Crystal & Space group & Case & Theory & Remark & Result \\
\hline
CuSbTe2 & C2/m & - & r²SCAN+rVV10 & - & ρ$_{calc}$ 6.61 g cm⁻³; E$_{coh}$ 3.06 eV/atom \\
Fe$_{4}$CoGa$_{2}$ & R$\bar{3}$m & - & r2SCAN & - & absolute ratio of negative- to positive-Grüneisen mode contributions to thermal expansion at 300 K, calculated with r²SCAN 0.00 %; direction-averaged CLTE at 300 K (full QHA with r2SCAN) 16.6 ppm/K; Eα² at 300 K (Young's modulus E, mean linear CTE α from r2SCAN) 38.5 J/(m³ K²) \\
Ca$_{6}$La$_{6}$ScGa$_{12}$Hf$_{6}$SbO$_{48}$ (02$\bar{2}$1) surface & R$\bar{3}$ & - & r2SCAN & - & surface energy per unit area 1.36 J/m² \\
(BF$_{3}$)(PF$_{3}$) & P2$_{1}$2$_{1}$2$_{1}$ & (011)-oriented surface & r²SCAN+rVV10 & perhaps lowered by a distortion & surface energy per unit area 0.07 J/m² \\